Simulation summary

compound	symmetry	case	theory	remark	result
(110)-oriented Pd₄MnTi₃ surface	No. 123	8.7 Å thick film	r²SCAN	-	density of states within about 0.2 eV of the Fermi level 0.835 states/eV per atom
Al₄Ni	No. 139	neutral v_Ni, simulation box of 45 atoms	OFR2	doubtful	density of states within about 0.4 eV of the Fermi level 0.380 states/eV per atom
ordered CdSe₀.₂₅Te₀.₅S₀.₂₅	No. 6	-	BLYP	doubtful: it includes the strain energy of another functional's geometry	formation energy -0.5 eV/atom
CoMoSi	No. 216	Al_Co, 1/8 substitution	PBEsol	doubtful: the average over energy may be far from the value at the Fermi level itself, and can even change the other way	density of states within about 0.4 eV of the Fermi level 0.976 states/eV per atom
Y6SiS5	C2/m	In substituting for Y (site 1 of 2), 1 in 18	optPBE-vdW	doubtful: it includes the strain energy of another functional's geometry	substitution energy 3.1 eV
(010)-oriented NiTaHfSi₂ surface	No. 12	3.8 Å thick film	r²SCAN	-	density of states within about 0.2 eV of the Fermi level 0.443 states/eV per atom
GaPt₇Ca₂Si₃	No. 119	Hf_Ca, 1/4 substitution	HISS	-	density of states within about 0.4 eV of the Fermi level 0.212 states/eV per atom
MnUO₄	No. 74	neutral v_U, simulation box of 24 atoms	PBEsol+SOC	doubtful: the moment doesn't fit the electron count, so bands are partly filled on this k-mesh	computed gap between filled and empty levels 0.000 eV
(001)-oriented CoTiP surface	No. 62	6.8 Å thick film	r²SCAN	-	surface energy 2.8 J/m2
Mo₃Nb₅	No. 123	neutral Cᵢ, niobium-rich, 32 atoms/cell	SevenNet-0 (machine-learned potential)	-	formation energy -0.5 eV
Ca2CdO3	Immm	(001) surface, 5.0 Å film	HISS	-	computed smallest direct gap 2.304 eV
Zn₄Mg₇Ca₃	No. 12	In_Mg (3-fold site), 1/21 substitution	PBEsol	-	substitution energy -0.5 eV
BiAg₂BaAs	No. 129	Sr_Ba, 1/8 substitution	r2SCAN+rVV10	-	substitution energy 0.4 eV
Fe₄Mn	No. 166	Cu_Mn, 1/7 substitution	HSE06	-	density of states within about 0.4 eV of the Fermi level 0.392 states/eV per atom; spin polarisation near the Fermi level -57.56 %; net spin moment of the cell 97.94 μB; largest spin moment on one atom 3.552 μB
Ni₃Pt₂Co₂	No. 166	Fe_Ni (next to 6 Co and 6 Ni), 8.33% Fe substitution	r²SCAN	-	lattice constant a 2.619 Å; lattice constant c 43.76 Å; change in volume per atom 0.340 %
Ga₅RhZr₃	No. 157	neutral Ga_Zr, pure-element reservoirs, 27-atom supercell	PBEsol	-	formation energy 2.0 eV
Hf2Ni2Sn	P42/mnm	(100) surface, 7.0 Å film	HISS	-	density of states within about 0.4 eV of the Fermi level 0.474 states/eV per atom
Cs2KNiF6	Fm-3m	(110) surface, 9.4 Å film	WC	-	density of states within about 0.2 eV of the Fermi level 0.445 states/eV per atom; spin polarisation near the Fermi level -16.92 %; largest spin moment on one atom 1.917 μB
(110)-oriented CuNiYMg surface	No. 216	9.2 Å thick film	LDA	doubtful: the k-mesh, or the interpolation on it, may be too coarse	density of states within about 0.2 eV of the Fermi level 0.697 states/eV per atom
(101̄0)-oriented AlCu₂Ba surface	No. 194	11.1 Å thick film	PET-OMat-S (machine-learned potential)	-	surface energy 0.9 J/m2
(100)-oriented Cu₂Ag₇ surface	No. 2	14.4 Å thick film	HISS	doubtful: a label or description may not fit the structure that was computed	work function 4.0 eV
Co₂Fe₂Mn	No. 156	-	PET-OMat-S (machine-learned potential)	-	elastic constant C44 100.9 GPa; Poisson's ratio (Hill average) -0.032
Al₃Fe₄	No. 139	-	PBEsol	-	magnetic moment 1.1 μB/atom
(112̄0)-oriented SnPd surface	No. 194	8.1 Å thick film	r²SCAN	-	mean distance to the nearest neighbour 2.677 Å; distance between the film's outermost nuclei 6.107 Å; shortest distance between two atoms 2.655 Å